Computed values

According to r²SCAN+rVV10, a free-standing (111) slab of polar orthorhombic (Pca21) Hf₀.₅Zr₀.₅O₂ with 2 cation layers (polar c axis, alternating Hf/Zr planes, (1×2) surface cell, 1 O²⁻ added to the positive face and as many removed from the negative face per 91 Å²) (remark: not checked against measurements; it may have no barrier to the lower form; only metastable) has an average Bader charge per cation in cation layer 1 from the P+ surface of 2.64 e and an average Bader charge per cation in cation layer 2 from the P+ surface of 2.61 e.